Computed values

Fe-cordierite (Fe₂Al₄Si₅O₁₈) was studied in r2SCAN+U shifted to the HSE06 gap, where its static refractive index n(0) equals 1.55, its high-frequency dielectric constant equals 2.40, its n at 589 nm equals 1.56, its birefringence in the long-wavelength limit equals 0.018, its refractive-index anisotropy at 589 nm equals 0.019 and its ν_d equals 65. Measurements on Fe2Al4Si5O18 (Cccm) find a refractive index of 1.57 (sekaninaite, orthorhombic, at 589 nm).
ThMgIr2H6 [R-3m] was studied in r2SCAN shifted to the HSE06 gap + spin-orbit coupling, where its static refractive index n(0) equals 3.55, its high-frequency dielectric constant equals 12.6, its n at 589 nm equals 4.61, its birefringence in the long-wavelength limit equals 0.093, its refractive-index anisotropy at 589 nm equals 0.540 and its direct optical absorption onset E_onset at 1 μm⁻¹ equals 1.65 eV.
Tl₂TbDyS₄ [P2/m, monoclinic] was studied in r2SCAN+rVV10 shifted to the HSE06 gap, where its static refractive index n(0) equals 2.58, its high-frequency dielectric constant equals 6.68, its n at 589 nm equals 2.76, its birefringence in the long-wavelength limit equals 0.074, its refractive-index anisotropy at 589 nm equals 0.092 and its direct optical absorption onset E_onset at 1 μm⁻¹ equals 3.23 eV.
orthorhombic PbCl₂ was studied in r2SCAN shifted to the HSE06 gap + spin-orbit coupling, where its static refractive index n(0) equals 2.23, its high-frequency dielectric constant equals 4.96, its n at 589 nm equals 2.33, its birefringence in the long-wavelength limit equals 0.031, its refractive-index anisotropy at 589 nm equals 0.035 and its ν_d equals 17. In experiments on it, the refractive index is 2.217 (cotunnite, at 589 nm) and the electronic permittivity is 4.5 (square of refractive index).
Within r2SCAN+U shifted to the HSE06 gap, Rb₂TlCo₂F₇ [Imm2, orthorhombic] is found to have a static refractive index n(0) of 1.61, a high-frequency dielectric constant of 2.60, a n at 589 nm of 1.63, a birefringence in the long-wavelength limit of 0.003, a refractive-index anisotropy at 589 nm of 0.004 and a ν_d of 52.
Within r2SCAN+rVV10 shifted to the HSE06 gap, C26H34O8 [P1] is found to have a static refractive index n(0) of 1.62, a high-frequency dielectric constant of 2.63, a n at 589 nm of 1.64, a birefringence in the long-wavelength limit of 0.082, a refractive-index anisotropy at 589 nm of 0.087 and a ν_d of 56.
Within r2SCAN+U+rVV10 shifted to the HSE06 gap, Be₂CoBr₆ [C2/c, monoclinic] is found to have a static refractive index n(0) of 1.84, a high-frequency dielectric constant of 3.39, a n at 589 nm of 1.88, a birefringence in the long-wavelength limit of 0.016, a refractive-index anisotropy at 589 nm of 0.017 and a ν_d of 31.
Ba3GaSb3 [Pnma] was studied in r2SCAN+rVV10 shifted to the HSE06 gap, where its static refractive index n(0) equals 3.21, its high-frequency dielectric constant equals 10.3, its n at 589 nm equals 3.66, its birefringence in the long-wavelength limit equals 0.201, its refractive-index anisotropy at 589 nm equals 0.077 and its direct optical absorption onset E_onset at 1 μm⁻¹ equals 1.07 eV.